compound; space group; system; theory; remark; result
GaN; -; scandium-nitrogen pair (Sc_{Ga}–Nᵢ), charge 0, spin 1/2, about C1 symmetry, nucleus: Ga with 4 N at 1.91 to 1.95 Å, 2.54 Å from the atom with the most spin; DFT-HSE06; -; "quadrupole coupling eQVzz/h of ⁶⁹Ga 30.9 MHz; field-gradient asymmetry η 0.46; net spin on the atom (in its Voronoi cell) 0.029 electrons; net s spin on the atom (in its PAW sphere) 0.009 electrons; net p spin on the atom (in its PAW sphere) 0.023 electrons; net d spin on the atom (in its PAW sphere) 0.010 electrons"
beta-Ga2O3; C2/m; vacancy of O next to a vacancy of O, charge +1, spin 1/2, on the O site with 3 Ga at a mean 1.91 Å and the O site with 3 Ga at a mean 1.87 Å, about C1 symmetry, nucleus: Ga with 5 O at 1.90 to 2.03 Å, 3.57 Å from the atom with the most spin; r²SCAN on HSE06 geometries; this charge is never the stable one; "quadrupole coupling eQVzz/h of ⁶⁹Ga 28.9 MHz; net spin on the atom (in its Voronoi cell) 0.091 electrons"